When BePbSb₂ (I-42d) (+1% equibiaxial strain in (100)) is calculated with r2SCAN-L, the density of states N(E) averaged over approximately EF ± 0.2 eV is 0.119 states/eV per atom, the strain energy is 1.224 meV atom⁻¹ and the average in-plane normal stress (+ tensile, − compressive) is 0.643 GPa.
We ran LDA on CuAlGe (F-43m) (remark: without LO-TO splitting) and found that its top zone-centre optical mode is 281 1/cm.
We ran SOGGA on ScInAl₂N₄ (R-3m) and found that its hole effective mass (harmonic mean over directions) is 0.682 m0, its G_VRH is 150.9 GPa, its Hill Young's modulus EH is 370.5 GPa, its elastic stiffness coefficient c11 is 447.1 GPa and its elastic stiffness coefficient c12 is 130.6 GPa.
We ran PBEsol+DMFT on FeTaTe₃ (P2₁/m) and found that its maximum long-time d-shell magnetic moment in the paramagnetic phase is 2.099 μB and its largest instantaneous d-shell magnetic moment is 2.461 μB.
When GaAlSb2 (R3m) is calculated with r2SCAN, the computed VBM–CBM gap is 0.63 eV.
When Sr₄Ir₄CdInSi₂ (I4mm) is calculated with PET-MAD-S 1.6 (machine-learned potential), the shear sound speed (polycrystalline) is 2.174 km/s and the Debye temperature from elastic constants is 245.5 K.
When ruthenium monoboride (P6₃/mmc) is calculated with HSEsol, the computed VBM–CBM gap is 0.00 eV.
When ZrAu₂Al (Fm-3m) is calculated with HISS, the density of states N(E) averaged over approximately EF ± 0.2 eV is 0.271 states/eV per atom and the average vF is 8.693 10⁵ m/s.
When CdBe₃S₃Se (Pmm2) (under uniaxial strain of -3% in the [100] direction) is calculated with LDA, the mean atomic volume is 16.4 A^3/atom.
When MgTiCuZn (F-43m) (+2% equibiaxial strain in (110)) is calculated with HSE06, the computed VBM–CBM gap is 0.00 eV.
We ran MACE-MPA-0+D3(BJ) (machine-learned potential) on tetragonal copper mercury iodide (under uniaxial strain of +3% in the [001] direction) and found that its lowest zone-center optical phonon frequency (negative if imaginary) is 31.55 1/cm.
We ran r2SCAN on Rb₄AuI₂Cl (P2/m) (with the lattice vectors of Cs₄AuI₂Cl) and found that its average distance from each atom to its closest neighbor is 3.663 Å and its average distance from the Rb site to its 6 nearest neighbors is 3.731 Å.
When CdSc₃C (Pm-3m) is calculated with r2SCAN, the lowest zone-center optical phonon frequency (negative if imaginary) is 124.7 1/cm.
We ran vdW-DF3-opt1 on MgZn₂S₃ (I-4m2) (at a pressure of 3 GPa) and found that its mean atomic volume is 19.6 A^3/atom.
We ran GFN1-xTB (tight binding) on WMo2S5Te (P3m1) (-0.5% biaxial strain in the (0001) plane) (remark: doubtful: it relaxed to a cell whose proportions differ from the given one's by over 8%) and found that its strain energy is 0.594 meV atom⁻¹ and its average in-plane normal stress (+ tensile, − compressive) is -1.097 GPa.
When CoPb2I6 (C2/m) is calculated with rVV10, the hole effective mass (harmonic mean over directions) is 1.023 m0, the G_VRH is 4.74 GPa, the Hill Young's modulus EH is 12.79 GPa, the largest atomic spin magnetic moment is 2.411 μB and the Poisson's ratio (Voigt–Reuss–Hill average) is 0.350.
We ran SevenNet-l3i5 (machine-learned potential) on cesium hexafluoroosmate(V) (R-3m) and found that its lowest zone-center optical phonon frequency (negative if imaginary) is -35.91 1/cm.
We ran HISS+SOC on barium zinc tungstate (Fm-3m) and found that its computed VBM–CBM gap is 5.30 eV.
When Ba₄SnSiS₈ (Pm) is calculated with LDA (remark: doubtful: it includes the strain energy of another functional's geometry), the ΔH_mix relative to Ba₂SiS₄ (P21/m) and Ba₂SnS₄ (P21/m) is 8.027 meV atom⁻¹.
We ran LDA on K₃RbF₄ (Cmmm) (remark: doubtful: it includes the strain energy of another functional's geometry) and found that its ΔEf is -2.87 eV per atom.
When B₃N₂As (I-4m2) (under uniaxial strain of -3.6% in the [001] direction) is calculated with PBEsol, the mean atomic volume is 8.0 A^3/atom.
When BeMn3Se4 (R3m) is calculated with AM05 (remark: not the ground state; doubtful: it includes the strain energy of another functional's geometry), the ΔEf is -0.26 eV per atom.
We ran SevenNet-0 (machine-learned potential) on Mg₂Nb₂S₇ (C2/m) and found that its lowest zone-center optical phonon frequency (negative if imaginary) is 28.42 1/cm.
When ZrNbCu2Si4 (P4mm) is calculated with PET-OMAD-S (machine-learned potential) (remark: without LO-TO splitting), the top zone-centre optical mode is 368 1/cm.